Simulation summary

Crystal  System  Method  Remark  Thermodynamic threshold (T = 0 K) [eV]
gas-phase negative ion formation via e⁻ + HNCO → NCO⁻ + H  parent molecule: isocyanic acid  CCSD(T)//ωB97X-D3(BJ)  not checked against measurements  1.14
gas-phase dissociative electron attachment e⁻ + Ta(tBu)Cl4 → Ta(tBu)Cl3 + Cl⁻  -  PBE0-D3(BJ)//ωB97X-D3(BJ)  not checked against measurements  0.15
gas-phase electron-impact dissociative ionization WH + e⁻ → W⁺ + H + 2e⁻  -  r²SCAN-D4//ωB97X-D3(BJ)  not checked against measurements; includes a large, rough spin-orbit shift  10.72
the gas-phase ion-pair formation e⁻ + GeCl2(thf) → GeCl(thf)⁺ + Cl⁻ + e⁻  thf: tetrahydrofuran  PBE0-D3(BJ)//ωB97X-D3(BJ)  not checked against measurements  6.54
CFCl⁺ formation from gas-phase CHFCl (e⁻ + CHFCl → CFCl⁺ + H + 2e⁻)  -  B2GP-PLYP-D3(BJ)//ωB97X-D3(BJ)  not checked against measurements  13.26
the gas-phase ion-pair formation e⁻ + TiF3 → TiF2⁺ + F⁻ + e⁻  -  r²SCAN-D4//ωB97X-D3(BJ)  not checked against measurements  11.04
gas-phase dissociative electron attachment e⁻ + AlMeBr → AlBr + CH3⁻  -  CCSD(T)//ωB97X-D3(BJ)  not checked against measurements  1.38
O⁻ formation from gaseous RuO₂ by electron-induced ion-pair dissociation, leaving RuO⁺  -  B2GP-PLYP-D3(BJ)//ωB97X-D3(BJ)  not checked against measurements; a ground state's spin is unsure  12.64
the gas-phase dissociative electron attachment e⁻ + Mo(CO)(N2) → Mo(CO)⁻ + N2  -  r²SCAN-D4//ωB97X-D3(BJ)  not checked against measurements; a ground state's spin is unsure  0.26
gas-phase dissociative electron attachment e⁻ + GaH2(SMe) → GaH2⁻ + SMe  -  r²SCAN-D4//ωB97X-D3(BJ)  not checked against measurements  2.36
gas-phase dissociative electron attachment e⁻ + Sc(MeCp)2 → Sc(MeCp)⁻ + MeCp  -  PBE0-D3(BJ)//ωB97X-D3(BJ)  not checked against measurements  3.79
dissociative electron attachment to gas-phase SO(OH) forming OH⁻ and SO  -  ωB97M-V//ωB97X-D3(BJ)  not checked against measurements  1.22
gas-phase ion-pair formation e⁻ + SiH(NEt2) → SiH⁻ + NEt2⁺ (rearranged) + e⁻  -  CCSD(T)//ωB97X-D3(BJ)  not checked against measurements  7.95
gas-phase dissociative ionization e⁻ + TiCl4(PMe3) → TiCl3(PMe3)⁺ + Cl + 2 e⁻  -  B2GP-PLYP-D3(BJ)//ωB97X-D3(BJ)  not checked against measurements  10.09
gas-phase ion-pair formation e⁻ + SnMe(NMe2)3 → SnMe(NMe2)2⁺ + NMe2⁻ + e⁻  -  B2GP-PLYP-D3(BJ)//ωB97X-D3(BJ)  not checked against measurements  8.07
gas-phase ion-pair formation e⁻ + CrMe2 → CrMe⁺ + CH3⁻ + e⁻  -  ωB97M-V//ωB97X-D3(BJ)  not checked against measurements  9.17
the gas-phase dissociative ionization e⁻ + Cu(acac)(CNMe) → Cu(CNMe)⁺ + acac + 2 e⁻  CNMe: methyl isocyanide, acac: acetylacetonato  ωB97M-V//ωB97X-D3(BJ)  not checked against measurements  9.76
gas-phase ion-pair formation e⁻ + ZrCp2Me2 → ZrCpMe2⁺ + Cp⁻ + e⁻  -  B2GP-PLYP-D3(BJ)//ωB97X-D3(BJ)  not checked against measurements  8.60
the gas-phase dissociative electron attachment e⁻ + Hf(SH)3 → Hf(SH)2 + SH⁻  -  PBE0-D3(BJ)//ωB97X-D3(BJ)  not checked against measurements  1.80
electron-induced loss of a singly charged iodine cation from gas-phase RhI₂ leaving neutral RhI and 2 free electrons  -  ωB97M-V//ωB97X-D3(BJ)  not checked against measurements; includes a large, rough spin-orbit shift; a ground state's spin is unsure  12.07
the gas-phase dissociative ionization e⁻ + RhCp(CO)(PF3) → RhCp(CO) + PF3⁺ + 2 e⁻  -  r²SCAN-D4//ωB97X-D3(BJ)  not checked against measurements; a ground state's spin is unsure  13.60
the gas-phase dissociative electron attachment e⁻ + BCl3(NMe3) → BCl3⁻ + NMe3  -  ωB97M-V//ωB97X-D3(BJ)  not checked against measurements  0.93
gas-phase dissociative ionization e⁻ + SnMe(NMe2)3 → SnMe(NMe2)2 + NMe2⁺ + 2 e⁻  -  B2GP-PLYP-D3(BJ)//ωB97X-D3(BJ)  not checked against measurements; a ground state's spin is unsure; the ion is taken intact, though it has a lower isomer  11.36
gas-phase dissociative ionization e⁻ + Hnacnac → CH3NC(CH3)CHCCH3 + NHMe⁺ (rearranged) + 2 e⁻  parent molecule: N,N'-dimethyl-2,4-pentanediimine (enamine)  PBE0-D3(BJ)//ωB97X-D3(BJ)  -  10.49